Calculated properties

p-OSG (SiCOH) with 2 CH3 per 3 Si (cell composition Si₂₇C₁₈O₄₅H₅₄), reaction Si-O + NH3 → Si-NH2 + H-O of one molecule with one Si-O bond, at one 1.64 Å bond picked for a low transition state, with the attacked Si bonded to 3 O and 1 C, and the leaving O to 2 Si at an angle of 128° to the bond by r2SCAN on r2SCAN+rVV10 geometries (remark: barely checked against measurements; the glass is a bond-switching model; probably about 0.2 eV too low, to judge by coupled cluster on molecules) => E(TS) − E(free molecule) − E(empty glass) 1.09 eV, activation energy Ea from the lowest-energy pre-reaction state at the bond 1.07 eV
W(110) (clean surface), reaction HfCp(NMe2)3 → C11H22HfN3* + H* (by C-H scission; HfCp(NMe2)3 = (cyclopentadienyl)tris(dimethylamido)hafnium) at a full inhibitor layer of benzaldehyde (bound by benzaldehyde → C7H5O* + ½ H2; 2.0 per nm²), less one molecule per cell,, 1.48 nm² cell by r2SCAN+rVV10 (remark: not checked against measurements; an unconfirmed saddle) => ΔETS (vs. separated reactants) -1.80 eV, activation energy from the adsorbed state 0.58 eV, transition-state destabilization by the inhibitor (positive if raised), inhibited minus uninhibited surface at their respective best sites 1.42 eV
amorphous MoO₃ slab with a surface OH density of 4.1 per nm², modeling the native oxide on molybdenum, reaction O-H* + Hf(NMe2)4 → O-Hf(NMe2)3* + HNMe2 (Hf(NMe2)4 = tetrakis(dimethylamido)hafnium) at a full inhibitor layer of (dimethylamino)trimethylsilane (bound by SiMe3(NMe2) + H* → SiC3H9* + C2H7N; 2.7 per nm²), less one molecule per cell,, 1.46 nm² cell by r2SCAN+rVV10 (remark: not checked against measurements; from a constrained structure, not a true saddle; one patch of a glass that a learned potential made; the true top may be higher) => ΔETS (vs. separated reactants) -0.95 eV, activation energy from the adsorbed state 0.60 eV
amorphous Al2O3 with 7.2 OH per nm², reaction O-H* + SiH2Cl2 → O-SiH2Cl* + HCl, 1.11 nm² cell by r2SCAN+rVV10 (remark: this method missed its lab check on barriers; one patch of a glass that a learned potential made; other bonds change too; the saddle covers only part of the step; the slab has a lower form) => ΔETS (vs. separated reactants) -0.92 eV
Ru(0001) (clean surface), reaction Hf(NMe2)4 → C8H23HfN4* + H* (by C-H scission; Hf(NMe2)4 = tetrakis(dimethylamido)hafnium) at a full inhibitor layer of N,N-dimethylaniline (bound by PhNMe2 → C8H10N* + ½ H2; 1.9 per nm²), 1.57 nm² cell by r2SCAN+rVV10 (remark: not checked against measurements; the inhibitors move aside, over an unknown barrier) => ΔETS (vs. separated reactants) 0.52 eV, activation energy from the adsorbed state 1.46 eV, transition-state destabilization by the inhibitor (positive if raised), inhibited minus uninhibited surface at their respective best sites 4.10 eV, energy of the adsorbed products relative to the separated reactants 0.05 eV
bare Pt(111), reaction HfCl4 → HfCl3* + Cl* at a full inhibitor layer of (dimethylamino)trimethylsilane (bound by SiMe3(NMe2) → SiC5H14N* + ½ H2; 1.8 per nm²), 1.67 nm² cell by rev-vdW-DF2//r2SCAN+rVV10 (remark: not checked against measurements; the inhibitors move aside, over an unknown barrier; the top may be a constrained point on the way into the layer) => ΔETS (vs. separated reactants) -0.01 eV, transition-state destabilization by the inhibitor (positive if raised), inhibited minus uninhibited surface at their respective best sites 1.19 eV
a-WO₃ surface (4.1 OH nm⁻²) representing the native oxide of tungsten, reaction O-H* + Hf(NMe2)4 → O-Hf(NMe2)3* + HNMe2 (Hf(NMe2)4 = tetrakis(dimethylamido)hafnium) at a full inhibitor layer of (dimethylamino)trimethylsilane (bound by SiMe3(NMe2) + H* → SiC3H9* + C2H7N; 2.7 per nm²), 1.46 nm² cell by optB88-vdW//r2SCAN+rVV10 (remark: not checked against measurements; a surface atom is drawn up, over an unknown barrier; from a constrained structure, not a true saddle; one patch of a glass that a learned potential made; the true top may be higher) => ΔETS (vs. separated reactants) 2.26 eV, activation energy from the adsorbed state 3.18 eV, transition-state destabilization by the inhibitor (positive if raised), inhibited minus uninhibited surface at their respective best sites 3.72 eV
hydroxylated (1̄11) surface of monoclinic ZrO₂, with 4.5 bridging OH groups per nm², reaction MoCl5 → MoCl4* + Cl* at a full inhibitor layer of butylphosphonic acid (bound by BuPO3H2 + OH* → PC4H10O3* + H2O; 4.5 per nm²), less one molecule per cell,, 1.33 nm² cell by optB88-vdW//r2SCAN+rVV10 (remark: not checked against measurements; an unconfirmed saddle; the reference layer relaxed to a lower form) => ΔETS (vs. separated reactants) 0.78 eV, activation energy from the adsorbed state 1.69 eV, transition-state destabilization by the inhibitor (positive if raised), inhibited minus uninhibited surface at their respective best sites 3.50 eV
amorphous SiO₂ film surface with an areal OH density of 4.1/nm², reaction O-H* + Hf(NMe2)4 → O-Hf(NMe2)3* + HNMe2 (Hf(NMe2)4 = tetrakis(dimethylamido)hafnium) at a full inhibitor layer of butyl(dimethylamino)dimethylsilane (bound by SiMe2(nBu)(NMe2) + H* → SiC6H15* + C2H7N; 2.1 per nm²), 1.45 nm² cell by r2SCAN+rVV10 (remark: not checked against measurements; from a constrained structure, not a true saddle; one patch of a glass that a learned potential made; the slab has a lower form; the true top may be higher) => ΔETS (vs. separated reactants) 0.10 eV, activation energy from the adsorbed state 0.93 eV
NH₂/NH-terminated amorphous Si₃N₄ (4.3 NH₂/nm², 4.3 NH/nm²), reaction N-H* + Hf(OiPr)4 → N-Hf(OiPr)3* + iPrOH (Hf(OiPr)4 = tetraisopropoxohafnium) at a full inhibitor layer of acetylacetone (enol) (bound by Hacac + NH2* → C5H7O2* + NH3; 3.4 per nm²), less one molecule per cell,, 1.16 nm² cell by r2SCAN+rVV10 (remark: not checked against measurements; from a constrained structure, not a true saddle; its edge-sharing tetrahedra may be unusually reactive; one patch of a glass that a learned potential made; the slab has a lower form) => ΔETS (vs. separated reactants) 1.39 eV, transition-state destabilization by the inhibitor (positive if raised), inhibited minus uninhibited surface at their respective best sites 2.58 eV
Na₂Si₂O₅ glass, reaction Na-O + H2O → Na-OH + H-O of one molecule with one Na-O bond, mean over 3 typical bonds by PBE0-D3(BJ) on r2SCAN+rVV10 geometries (remark: barely checked against measurements; a learned potential made the glass; probably about 0.2 eV too low, to judge by coupled cluster on molecules; the search is unsure in glasses with a metal; many such bonds gave no path; at some sites the attacked bond doesn't fully break) => E(TS) − E(free molecule) − E(empty glass) 0.58 eV
Mo(110) (clean surface), reaction Mo(cht)(CO)3 → Mo(cht)(CO)2* + CO* (Mo(cht)(CO)3 = tricarbonyl(cycloheptatriene)molybdenum) at a full inhibitor layer of trimethoxy(propyl)silane (bound by Si(nPr)(OMe)3 → SiC5H13O2* + CH2O* + ½ H2; 2.0 per nm²), less one molecule per cell,, 1.54 nm² cell by r2SCAN+rVV10 (remark: not checked against measurements; a spectator ligand has slipped on or left its metal; an unconfirmed saddle; the inhibitors move aside, over an unknown barrier) => ΔETS (vs. separated reactants) -5.96 eV, transition-state destabilization by the inhibitor (positive if raised), inhibited minus uninhibited surface at their respective best sites -0.36 eV